Task: estimate the r²SCAN molecular dynamics result for the recoil ejection of Cl from the surface of (110)-oriented aluminum with 1.1 × 10¹⁴ chlorine atoms/cm² added to its bare surface (individual trajectory of chlorine recoiling perpendicularly outward from the very top of the slab, initial kinetic energy 4.867 eV, 1 Cl–Al bond to the surface, 0 K, 0.90 nm² cell) (remark: the fragment may still share charge with the slab where its flight was stopped).
Answer: force pulling the Cl back (at 10.24 fs) 2.09 eV/Å, force pulling the Cl back (at 22.39 fs) 1.82 eV/Å, force pulling the Cl back (at 36.6 fs) 1.39 eV/Å, force pulling the Cl back (at 50.4 fs) 1.01 eV/Å, force pulling the Cl back (at 69.62 fs) 0.73 eV/Å and force pulling the Cl back (at 91.81 fs) 0.36 eV/Å

Task: estimate the r²SCAN molecular dynamics result for the recoil ejection of Cl from the surface of monolayer of MoS2, then modified (added Cl: 2.9 per nm²) (kick along the outward normal to the Cl atom, which has 1 Cl-Mo bond to the surface and is outermost, 1.40 nm² cell at 0 K, one trajectory after a recoil of 3.439 eV).
Answer: force pulling the Cl back (at 14 fs) 2.17 eV/Å, force pulling the Cl back (at 27.08 fs) 1.78 eV/Å, force pulling the Cl back (at 47.06 fs) 0.99 eV/Å and force pulling the Cl back (at 71.87 fs) 0.46 eV/Å

Task: estimate the r²SCAN molecular dynamics result for the recoil ejection of Cl from the surface of (110)-oriented copper with 16.7 × 10¹⁴ chlorine atoms/cm² added to its bare surface (0.72 nm² slab at 0 K, Cl launched at 5.866 eV along the outward normal from 2.61 Å below the top atom, 2 bonds to substrate Cu, single run).
Answer: force pulling the Cl back (at 9.37 fs) 1.49 eV/Å, force pulling the Cl back (at 19.5 fs) 0.50 eV/Å, force pulling the Cl back (at 29.69 fs) 0.71 eV/Å, force pulling the Cl back (at 40.27 fs) 1.36 eV/Å, force pulling the Cl back (at 49.9 fs) 1.47 eV/Å and force pulling the Cl back (at 62.9 fs) 1.27 eV/Å